Formula & Space group & Method & Result \\
\hline
RbNiPuSe3 & P21/m & r2SCAN+rVV10 & magnetic moment per atom 0.00 μB per atom \\
tetragonal Ba-Ca-Zn compound Ba2CaZn & P4/mmm, #123 & DFT (r2SCAN) & V/N 43.7 Å^3/atom \\
Heusler Au2MnIn & - & DFT (r2SCAN) & K0 113 GPa \\
FrCoFeF6 & Imma & r2SCAN+U shifted to the HSE06 gap & RI (long-wavelength limit) 1.57; ε∞ 2.47; n(589 nm) 1.59; Δn (long-wavelength limit) 0.032; birefringence at a wavelength of 589 nm 0.039; absorption threshold for vertical transitions at α = 1 μm⁻¹ 3.90 eV \\
orthorhombic CsMg3ZnP3 (cesium magnesium zinc phosphide) & Pmm2, #25 & DFT (r2SCAN) & Cs 5p electron count per atom (filled states) 6.0; mean energy of the filled cesium 5p states measured from the valence band edge -8.41 eV; Zn 3d electron count per atom (filled states) 10; mean energy of the filled zinc 3d states measured from the valence band edge -6.76 eV; P 3p electron count per atom (filled states) 4.9; mean energy of the filled phosphorus 3p states measured from the valence band edge -1.72 eV \\
monoclinic CsRbNaF3 (cesium rubidium sodium fluoride) & P2_1/m, #11 & r2SCAN shifted to the HSE06 gap & RI (long-wavelength limit) 1.46; ε∞ 2.14; n(589 nm) 1.47; Δn (long-wavelength limit) 0.007; birefringence at a wavelength of 589 nm 0.007; Abbe value 82 \\
cubic Ba2CrSbO6 & Fm-3m, #225 & r2SCAN+U & magnetic moment per atom 0.00 μB per atom \\
tetragonal Zr-Ag-Sn compound Zr2AgSn & P4/mmm, #123 & DFT (r2SCAN) & D(EF) 0.85 per eV per atom \\